DFT results

## HfSiO4 in I41/amd, B on Si's site next to Si on Hf's site, charge 0, spin 1/2, about C1 symmetry, nucleus: O with 1 Si at 1.68 Å and 1 Hf at 2.49 Å, with the most spin
r2SCAN on HSE06 geometries results
remark: a lower, rearranged state exists; the sign means little, as η is near 1
¹⁷O CQ: 10.8 MHz

## hexagonal La2O3 in P-3m1, Co on the La site (Co(La)), charge +2, spin 3, about Cs symmetry, nucleus: O with 1 Co at 1.79 Å and 3 La at 2.61 to 2.77 Å, 1.79 Å from the atom with the most spin
r2SCAN on HSE06 geometries results
remark: a lower, rearranged state exists
¹⁷O CQ: 1.96 MHz
spin density integrated over the atom's Voronoi cell: 0.462 electrons

## α-Al2O3, Rh interstitial defect (Rh(i)), charge 0, spin 1/2, about C1 symmetry, nucleus: O with 3 Al at 1.82 to 1.93 Å and 1 Rh at 2.03 Å, 2.03 Å from the atom with the most spin
r2SCAN on HSE06 geometries results
¹⁷O CQ: -2.72 MHz
spin density integrated over the atom's Voronoi cell: 0.056 electrons

## zircon (O4SiZr), La on the Zr site (La(Zr)), charge +1, spin 1, about C1 symmetry, nucleus: O with 1 Si at 1.66 Å and 2 Zr at 2.20 to 2.30 Å, 2.26 Å from the atom with the most spin
hybrid DFT (HSE06) results
remark: the defect's images may have set the spin's place; the sign means little, as η is near 1
¹⁷O CQ: 4.18 MHz
electric field gradient asymmetry parameter: 0.94

## alpha-quartz SiO2 in P3221, Sn on Si's site next to interstitial Cu, charge 0, spin 1/2, about C1 symmetry, nucleus: O with 1 Si at 1.60 Å and 1 Sn at 1.96 Å, 1.96 Å from the atom with the most spin
r2SCAN on HSE06 geometries results
remark: this charge is never the stable one
¹⁷O CQ: -4.08 MHz
spin density integrated over the atom's Voronoi cell: 0.100 electrons

## ordered Hf0.5Zr0.5O2 in Pc, W–Si complex (W(Hf)–Si(Hf)), polar orthorhombic phase, Hf and Zr in alternate (001) planes, charge 0, spin 1, about C1 symmetry, nucleus: O with 1 W at 2.08 Å, 2 Zr at 2.15 to 2.23 Å and 1 Hf at 2.24 Å, 2.08 Å from the atom with the most spin
r2SCAN on HSE06 geometries results
remark: the sign means little, as η is near 1
¹⁷O CQ: 1.43 MHz

## MgO in Fm-3m, Zn on Mg's site, charge +1, spin 1/2, about D2h symmetry, nucleus: O with 1 Zn at 2.02 Å and 5 Mg at 2.13 to 2.23 Å, with the most spin, mean of 2 alike
r2SCAN on HSE06 geometries results
¹⁷O CQ: -5.67 MHz
spin density integrated over the atom's Voronoi cell: 0.201 electrons

## HfO2 in Pca2_1, H–Ti complex (H(i)–Ti(Hf)), charge +2, spin 1/2, about C1 symmetry, nucleus: O with 1 Ti at 2.07 Å, 2 Hf at 2.16 to 2.31 Å and 1 O at 2.23 Å, with the most spin
r2SCAN on HSE06 geometries results
remark: the electron may be partly the host's own
¹⁷O CQ: -6.62 MHz
spin density integrated over the atom's Voronoi cell: 0.495 electrons

## tetragonal SrTiO3 in I4/mcm, Ir on Ti's site, charge 0, spin 1/2, about C1 symmetry, nucleus: O with 1 Ir at 1.96 Å, 1 Ti at 1.99 Å and 2 Sr at 2.67 Å, 1.96 Å from the atom with the most spin
r2SCAN on HSE06 geometries results
remark: some of the distortion may be the host's own
¹⁷O CQ: -5.00 MHz
spin density integrated over the atom's Voronoi cell: 0.091 electrons

## bixbyite In2O3 in Ia-3, Ir on the In site (Ir(In)), charge +2, spin 1, on the In site with 6 O at a mean 2.18 Å, about Ci symmetry, nucleus: O with 4 In at 2.10 to 2.28 Å, 4.01 Å from the atom with the most spin, mean of 2 alike
r2SCAN on HSE06 geometries results
¹⁷O CQ: -1.46 MHz
spin density integrated over the atom's Voronoi cell: 0.033 electrons

## β-Ga2O3, Sb on the Ga site (Sb(Ga)), charge +1, spin 1/2, on the Ga site with 6 O at a mean 2.00 Å, about Cs symmetry, nucleus: O with 3 Ga at 1.89 to 2.15 Å and 1 Sb at 2.09 Å, 2.09 Å from the atom with the most spin
PBEsol on HSE06 geometries results
remark: this charge is never the stable one; the sign means little, as η is near 1
¹⁷O CQ: 2.23 MHz

## monoclinic ZrO2 in P21/c, C on O's site next to Ti on Zr's site, charge -1, spin 1/2, on the O site with 4 Zr at a mean 2.21 Å, about C1 symmetry, nucleus: O with 3 Zr at 2.12 to 2.21 Å and 1 Ti at 2.32 Å, 2.57 Å from the atom with the most spin
r2SCAN on HSE06 geometries results
remark: this charge is never the stable one
¹⁷O CQ: -1.25 MHz
spin density integrated over the atom's Voronoi cell: 0.060 electrons

## argutite (GeO2), vanadium on the Ge site, charge -1, spin 1, about D2h symmetry, nucleus: O with 2 Ge at 1.84 Å and 1 V at 1.97 Å, 1.97 Å from the atom with the most spin, mean of 2 alike
r2SCAN on HSE06 geometries results
¹⁷O CQ: 6.01 MHz
spin density integrated over the atom's Voronoi cell: 0.003 electrons

## cubic Y2O3 in Ia-3, Fe on Y's site, charge -2, spin 3/2, on the Y site with 6 O at a mean 2.28 Å, about C1 symmetry, nucleus: O with 4 Y at 2.23 to 2.30 Å, 3.77 Å from the atom with the most spin
r2SCAN on HSE06 geometries results
¹⁷O CQ: -0.69 MHz
spin density integrated over the atom's Voronoi cell: -0.022 electrons

## rutile O2Ti in P4_2/mnm, Ir on the Ti site (Ir(Ti)), charge +2, spin 3/2, about D2h symmetry, nucleus: O with 3 Ti at 1.93 to 2.00 Å, 3.5 Å from the atom with the most spin, mean of 4 alike
r2SCAN on HSE06 geometries results
remark: the sign means little, as η is near 1
¹⁷O CQ: 1.16 MHz

## sinoite (N2OSi2), C–B complex (C(N)–B(Si)), charge -1, spin 1/2, about C1 symmetry, nucleus: O with 2 Si at 1.62 to 1.64 Å, 2.8 Å from the atom with the most spin
r2SCAN on HSE06 geometries results
¹⁷O CQ: -5.06 MHz
spin density integrated over the atom's Voronoi cell: 0.022 electrons